Computed values

crystal	space group	system	method	remark	result
IrCuS3	C2/m	-	SevenNet-l3i5 (machine-learned potential)	-	B0 121 GPa
Ta3Mo2	I4/mmm	-	OFR2	-	near-Fermi-level density of states (DOS, window half-width ≈ 0.4 eV) 0.895 states/eV per atom
KAsSeO6	P312	-	hybrid DFT (HSE06)	-	cell volume per atom 13.6 Å^3/atom
InNbO3	R-3	sheet, 4 layers	hybrid DFT (HSE06)	-	computed energy gap 1.18 eV
Ba2CdTe3	Pnma	neutral cadmium monovacancy (VCd), supercell of 48 atoms	r2SCAN+D3(BJ)-ATM	-	net magnetic moment of the simulation cell (spin only) 2 μ_B; maximum local spin moment 0.616 μ_B
FeIr3	P4/mmm	calcium-on-iron substitution (CaFe), on 1 of 8 sublattice sites	DFT (r2SCAN)	doubtful	substitutional energy 0.90 eV
InBiSe2	R3m	(11-20) surface, 8.4 Å film	HLE17	-	electron affinity (EA) 4.04 eV
kaliochalcite (KH3Cu2S2O10)	-	neutral copper monovacancy (VCu), vs. pure elements, 36 atoms/cell	r2SCAN+D4	doubtful: it includes the strain energy of another functional's geometry	formation enthalpy 3.37 eV
Ti2FePtSb2	I-42d	-	MACE-MPA-0 (machine-learned potential)	-	B0 160 GPa
Ni5InTe	P4/mmm	neutral H interstitial, 28-atom cell	DFT (r2SCAN)	-	maximum atomic displacement in the host lattice 0.173 Å
CrGaB2O6	R-3	-	DD-r2SCANH	-	computed maximum bandgap in the neighbourhood of the Fermi energy 6.013 eV; computed energy gap between occupied and unoccupied states 6.013 eV; maximum local spin moment 2.914 μ_B
Ti3Co4Cu	R-3m	platinum-on-cobalt substitution (PtCo) (next to 6 Co, 3 Cu and 5 Ti), on 1 of 16 sublattice sites	PET-OMat-S (machine-learned potential)	-	substitutional energy -0.66 eV